Calculated properties

LDA+SOC run on YSc2Al (P4/mmm), neutral Vac_Al, 32-atom cell, from the pure elements finished: E_f = 3.26 eV
MACE-MPA-0 (machine-learned potential) run on HfNi2Si2 (P4/nmm), neutral Ni vacancy (5-fold site), 40-atom cell, from the pure elements finished: E_f = 1.46 eV
DFT-r2SCAN run on InGaAlAs3 (P3m1), neutral Vac_Al, 24-atom cell, from the pure elements (remark: doubtful) finished: E_f = 4.07 eV
r2SCAN+D3(BJ) run on HfTiSnS6 (Cm), neutral Vac_S (next to 1 Sn and 2 Ti), 27-atom cell, from the pure elements finished: E_f = 2.03 eV
MACE-MPA-0 (machine-learned potential) run on double perovskite K2LiAlH6, neutral Vac_Li, 40-atom cell, from the pure elements finished: E_f = 1.25 eV
optB88-vdW run on SrMg8Zn4 (C2/m), neutral Zn_Mg (12-fold site), 26-atom cell, from the pure elements (remark: doubtful: it includes the strain energy of another functional's geometry) finished: E_f = -0.17 eV
revTPSS run on Ba2YbReO6 (Fm-3m), neutral Yb vacancy, 40-atom cell, from the pure elements (remark: doubtful: it includes the strain energy of another functional's geometry) finished: E_f = 5.78 eV
SG4 run on Sr2Pd5P2 (P4/mmm), neutral B interstitial, 36-atom cell, from the pure elements (remark: doubtful: it includes the strain energy of another functional's geometry) finished: E_f = 0.25 eV
PET-MAD-S 1.6 (machine-learned potential) run on W2TiMoS8 (Pmm2), neutral Vac_S (next to 2 Ti and 1 W), 24-atom cell, from the pure elements (remark: doubtful: it includes the strain energy of another functional's geometry) finished: E_f = 2.38 eV
vdW-DF2 run on NiAuAgIn2 (P3m1), neutral B_i, 30-atom cell, from the pure elements (remark: doubtful: it includes the strain energy of another functional's geometry) finished: E_f = 0.98 eV
mBEEF run on Mg3YPd4 (P4/mmm), neutral Vac_Y, 32-atom cell, from the pure elements (remark: doubtful: it includes the strain energy of another functional's geometry) finished: E_f = 3.16 eV
BEEF-vdW run on Mo2RuNiSi2 (R3m), neutral Vac_Ru, 24-atom cell, from the pure elements (remark: doubtful: it includes the strain energy of another functional's geometry) finished: E_f = 0.39 eV
DFT-PBEsol run on MgCoNi2N (P4/mmm), neutral Vac_Co, 30-atom cell, from the pure elements finished: E_f = 0.52 eV
DFT-r2SCAN run on copper indium telluride (CuInTe2) (R3m), neutral Cu_In, 28-atom cell, from the pure elements finished: E_f = 0.51 eV
PET-MAD-S 1.6 (machine-learned potential) run on Pt2S2SeTe (P2/m), neutral Vac_Pt (next to 4 S and 2 Se), 24-atom cell, from the pure elements (remark: doubtful: it includes the strain energy of another functional's geometry) finished: E_f = 3.07 eV
SevenNet-l3i5 (machine-learned potential) run on Fe2RhPd9 (P4/mmm), neutral Pd vacancy (site 1 of 4), 48-atom cell, from the pure elements finished: E_f = 1.23 eV
SevenNet-0 (machine-learned potential) run on lead palladium oxide (PbPdO2) (Imma), neutral Vac_Pd, 32-atom cell, from the pure elements finished: E_f = 1.20 eV
r2SCAN-L run on Y2ScGa2 (P4/mbm), neutral Vac_Sc, 30-atom cell, from the pure elements (remark: doubtful: it includes the strain energy of another functional's geometry) finished: E_f = 2.09 eV
DFT-PBEsol run on Ruddlesden–Popper K2SrTa2O7, neutral Vac_O (site 1 of 3), 24-atom cell, from the pure elements finished: E_f = 5.93 eV
WC run on RbAg3Se2 (P-3m1), neutral Ag_i, 36-atom cell, from the pure elements (remark: doubtful: it includes the strain energy of another functional's geometry) finished: E_f = 1.36 eV
DFT-PBEsol run on Mn3O4 (I41/a), neutral O vacancy, 28-atom cell, O-rich finished: E_f = 4.18 eV
r2SCAN+D3(BJ) run on Y4ZnN3 (P6_3/mmc), neutral Vac_N (site 1 of 2), 48-atom cell, from the pure elements (remark: doubtful: it includes the strain energy of another functional's geometry) finished: E_f = 4.26 eV
DFT-PBEsol run on rock-salt tin arsenide (Fm-3m), neutral Vac_As, 32-atom cell, Sn-rich (remark: doubtful) finished: E_f = 0.92 eV
DFT-HSE06 run on CaPt3Cu2 (P6/mmm), neutral Ca_Cu, 36-atom cell, from the pure elements (remark: doubtful: it includes the strain energy of another functional's geometry) finished: E_f = -0.03 eV
r2SCAN+rVV10 run on Sc3Cu4Si4 (C2/m), neutral Vac_Si (3-fold site), 33-atom cell, from the pure elements finished: E_f = 3.09 eV
vdW-DF2 run on KNiAu3C6N6 (P312), neutral H_i, 34-atom cell, from the pure elements (remark: doubtful: it includes the strain energy of another functional's geometry) finished: E_f = 1.10 eV
optB88-vdW run on YAuSi (P63mc), neutral Si vacancy, 24-atom cell, from the pure elements (remark: doubtful: it includes the strain energy of another functional's geometry) finished: E_f = 1.75 eV
DFT-HSE06 run on CdGeTeO6 (P312), neutral Vac_O, 27-atom cell, from the pure elements finished: E_f = 2.71 eV
DFT-PBEsol run on LaPt4Ge12 (Im-3), neutral Ge interstitial, 34-atom cell, from the pure elements finished: E_f = 1.13 eV
r2SCAN+SOC run on Lu5Rh3 (P6_3/mcm), neutral Rh_Lu (8-fold site), 32-atom cell, Rh-rich (remark: doubtful: it includes the strain energy of another functional's geometry) finished: E_f = -1.36 eV
DFT-PBEsol run on In2AlP3 (C222_1), neutral Vac_Al, 24-atom cell, from the pure elements finished: E_f = 4.79 eV
r2SCAN+D3(BJ)+SOC run on MgZn5SSe5 (Pm), neutral Mg_Zn (site 4 of 5), 24-atom cell, from the pure elements (remark: doubtful: it includes the strain energy of another functional's geometry) finished: E_f = -1.27 eV